harmonic transition-state theory on rev-vdW-DF2 predicts that the bond-breaking step O₃* → O₂* + O* on oxygen-precovered ruthenium (0001), 5.9 O nm⁻² (slab cell with a surface area of 1.02 nm²) (remark: this method missed its lab check on clean surfaces' barriers; no saddle, as the path falls straight to the products; may be too fast, as any rise to the separated fragments isn't counted; a reactant or product has no intact minimum) has a base-10 logarithm of the per-site reverse rate constant in s⁻¹ at 300 °C and unit coverages of -7.9.